DFT results

orthorhombic Cu2HgSnSe2S2 [Fmm2]
functional: LDA
remark: doubtful: it includes the strain energy of another functional's geometry
Cu2HgSnSe4–Cu2HgSnS4 mixing energy (I-42m endmembers as reference): 5.163 meV per atom